Calculated properties

r²SCAN run on cobalt platinum silicide (CoPtSi4) in No. 123 (remark: doubtful: the cell and its end members may not have kept one structure) finished: CoSi2–PtSi2 mixing energy (Fm-3m endmembers as reference) = -17.82 meV/atom